Calculated properties

We ran optPBE-vdW on SnGaZn2Pd4 (space group #123) and found that its N(E) within ~0.4 eV of EF is 0.432 states/eV per atom.
When the point defect Ir_Co (next to 4 Co and 8 Pt) in Pt4Co3Fe (space group #139) (substitution level 1/12) is calculated with DFT-r2SCAN, the N(E) within ~0.4 eV of EF is 0.676 states/eV per atom, the electron spin polarization in an energy window around EF is -47.24 % and the maximum site-projected spin moment is 3.323 μB.
We ran HSE06+D3(BJ) on the point defect Zn_Ga (site 1 of 6) in Ga2TeS (space group #8) (substitution level 1/18) and found that its calculated largest gap near EF is 1.018 eV and its calculated HOMO-LUMO gap is 0.000 eV.
We ran BEEF-vdW on the CuAg2SbSe4(100) surface (space group #121) (14.3 Å slab) and found that its N(E) within ~0.2 eV of EF is 0.422 states/eV per atom.
When a neutral N interstitial in Mg2TiSn (space group P4/mmm) (32-atom cell) is calculated with DFT-HSE06, the N(E) within ~0.4 eV of EF is 0.481 states/eV per atom.
We ran DFT-PBEsol on the point defect Pd_Pt in ZnPtSr (space group #62) (substitution level 1/8) and found that its substitutional energy is 0.4 eV.
We ran DFT (LDA) on CuAg3 (space group #187) and found that its N(E) within ~0.2 eV of EF is 0.292 states/eV per atom and its average band velocity magnitude at EF is 12.37 10⁵ m/s.
We ran PET-OMAD-S (machine-learned potential) on Al substituting for B in LaBS3 (space group C2/m) (1 in 8) and found that its substitutional energy is -1.3 eV.
When the point defect Ba_Ti in L10 AlTi (substitution level 1/16) is calculated with OFR2 (remark: doubtful: it includes the strain energy of another functional's geometry), the substitutional energy is 4.1 eV.
When the (10-10) surface of Ba2Mg6Sn3 (space group P-62m) (15.1 Å film) is calculated with DFT-HSE06, the calculated band gap is 0.0 eV.
When the IrNbTaTi(110) surface (space group #216) (11.2 Å slab) is calculated with DFT-HSE06 (remark: doubtful: it includes the strain energy of another functional's geometry), the specific surface energy is 2.6 J m⁻².
When the point defect P_As in InAsS4 (space group #82) (substitution level 1/5) is calculated with WC (remark: doubtful: it includes the strain energy of another functional's geometry), the substitutional energy is -1.4 eV.
We ran DFT-PBEsol on Pb2CdS3 (space group Immm) and found that its orientationally averaged effective hole mass (harmonic average) is 0.240 m0, its Hill-averaged shear modulus GH is 27.63 GPa, its modulus of elasticity (Hill average) is 72.66 GPa, its Poisson's ratio (Voigt–Reuss–Hill average) is 0.315 and its polycrystalline longitudinal sound velocity is 3.750 km s⁻¹.
When the Sc2SeS(11-20) surface (space group #194) (7.3 Å slab) is calculated with DFT-HSE06, the calculated band gap is 0.0 eV.
When BiAuRb2Cs3Sb (space group #160) is calculated with DFT-PBEsol, the formation energy from the elements is -0.4 eV per atom.
We ran HISS on WZn2O4 (space group #15) and found that its calculated band gap is 2.1 eV.
When SnMg4Se2STe2 (space group #6) is calculated with HSE03, the E_onset (α = 10 μm⁻¹) is 2.263 eV, the optical reflectance for 589 nm light is 33.95 %, the optical constant n at 589 nm is 3.784, the extinction coefficient at 589 nm is 0.179, the optical constant n at 193 nm is 1.978 and the extinction coefficient at 193 nm is 2.197.
We ran DFT-PBEsol on the neutral point defect V_Al in Al2Zr8C3N3 (space group #164) (calculated in a cell of 48 atoms) and found that its N(E) within ~0.4 eV of EF is 0.353 states/eV per atom.
When Zn3AsPO8 (space group #1) is calculated with PBEsol+U, the average ε∞ is 3.465 and the static refractive index n(0) averaged over directions is 1.861.
We ran DFT-HSE06 on the (11-20) surface of MgSc4C2S (space group P-6m2) (8.4 Å film) and found that its calculated band gap is 0.0 eV.
We ran r2SCAN+rVV10 on the point defect Mg_In (next to 1 As and 3 Sb) in Ga2In3AsSb4 (space group #1) (substitution level 1/9) (remark: doubtful) and found that its substitutional energy is -0.1 eV.
We ran DFT-r2SCAN on the point defect Ta_W in W (substitution level 1/32) and found that its a-axis length is 3.174 Å, its average distance from the impurity site to the 8 nearest atoms is 2.767 Å and its volume change per atom is 0.334 %.
We ran DFT-r2SCAN on the point defect Ga_Co in Al2CuCo2 (space group #166) (substitution level 1/14) and found that its N(E) within ~0.4 eV of EF is 0.561 states/eV per atom, its electron spin polarization in an energy window around EF is -41.12 % and its maximum site-projected spin moment is 1.641 μB.
We ran vdW-DF2 on Sr2SbBr (space group #141) and found that its orientationally averaged effective hole mass (harmonic average) is 0.489 m0, its Hill-averaged shear modulus GH is 16.77 GPa, its modulus of elasticity (Hill average) is 42.04 GPa, its C11 is 73.11 GPa, its C12 is 13.41 GPa and its C13 is 12.15 GPa.